| Crystal | Functional | Remark | Result |
|---|---|---|---|
| B0.62Si0.22Ge0.16Ox glass | r²SCAN+rVV10 | a learned potential made the glass | density 2.254 g/cm³; Young's modulus 31.7 GPa; mean coordination of the cations 3.38; mean bond length 1.505 Å; formation energy -2.48 eV/atom |
| amorphous Co77B12Fe11 | DFT-r2SCAN | a learned potential made the glass | density 8.448 g/cm³; mean coordination 12.3; mean bond length 2.455 Å; formation energy 0.0571 eV/atom |
| amorphous Si61K30Al9 oxide | r²SCAN+rVV10 | a learned potential made the glass | density 2.304 g/cm³; Young's modulus 46.9 GPa; mean coordination of the cations 4.83; mean bond length 2.165 Å; formation energy -2.89 eV/atom |
| amorphous Ge21Sb15Se35Te29 | r²SCAN+rVV10 | a learned potential made the glass | density 5.048 g/cm³; Young's modulus 19.6 GPa; mean coordination 2.64; mean bond length 2.597 Å; formation energy -0.0958 eV/atom |
| amorphous Si51B49 oxynitride with 26% N | r²SCAN+rVV10 | a learned potential made the glass | density 2.129 g/cm³; Young's modulus 63.8 GPa; mean coordination of the cations 3.46; mean bond length 1.549 Å; formation energy -2.22 eV/atom |
| Zr0.5Pb0.25Ti0.25Ox glass | r²SCAN+rVV10 | a learned potential made the glass | density 5.874 g/cm³; Young's modulus 89.3 GPa; mean coordination of the cations 5.85; mean bond length 2.165 Å; formation energy -3.12 eV/atom |
| silicon oxynitride glass (SiO0.11N1.26) | r²SCAN+rVV10 | a learned potential made the glass | density 3.052 g/cm³; Young's modulus 254 GPa; mean coordination of the cations 4.05; mean bond length 1.737 Å; formation energy -1.19 eV/atom |
| silicon lanthanum oxynitride glass (Si0.72La0.28O1.029N0.554) | r²SCAN+rVV10 | a learned potential made the glass | density 3.966 g/cm³; Young's modulus 102 GPa; mean coordination of the cations 4.81; mean bond length 2.034 Å; formation energy -2.51 eV/atom |
| amorphous Sb10Se69Te21 | r²SCAN+rVV10 | a learned potential made the glass | density 4.890 g/cm³; Young's modulus 15.9 GPa; mean bond length 2.551 Å; formation energy 0.0381 eV/atom |
| Si0.62B0.23Al0.15Ox glass | r²SCAN+rVV10 | a learned potential made the glass | density 2.208 g/cm³; Young's modulus 58.9 GPa; mean coordination of the cations 3.77; mean bond length 1.590 Å; formation energy -2.89 eV/atom |
| Zn0.75Hf0.14In0.11Ox glass | r²SCAN+rVV10 | a learned potential made the glass | density 6.557 g/cm³; Young's modulus 107 GPa; mean coordination of the cations 4.60; mean bond length 2.029 Å; formation energy -1.98 eV/atom |
| arsenic-selenium glass (50 at.% As and 50 at.% Se) | r²SCAN+rVV10 | a learned potential made the glass | density 4.455 g/cm³; Young's modulus 16.9 GPa; mean coordination 2.50; mean bond length 2.442 Å; formation energy -0.00904 eV/atom |
| amorphous Si71Al23B6 oxynitride with 60% N | r²SCAN+rVV10 | a learned potential made the glass | density 2.876 g/cm³; Young's modulus 188 GPa; mean coordination of the cations 4.00; mean bond length 1.727 Å; formation energy -1.80 eV/atom |
| Ge–As–Sb–Se glass (7 at.% Ge, 19 at.% As, 7 at.% Sb and 67 at.% Se) | a learned potential | - | density 4.357 g/cm³; number density 32.49 atoms/nm³; mean coordination 2.435 |
| Si0.67B0.23P0.1Ox glass | r²SCAN+rVV10 | a learned potential made the glass | density 2.151 g/cm³; Young's modulus 49.8 GPa; mean coordination of the cations 3.78; mean bond length 1.565 Å; formation energy -2.79 eV/atom |
| Ga0.5Ge0.3W0.2Ox glass | r²SCAN+rVV10 | a learned potential made the glass | density 4.864 g/cm³; Young's modulus 61.7 GPa; mean coordination of the cations 4.51; mean bond length 1.839 Å; formation energy -1.95 eV/atom |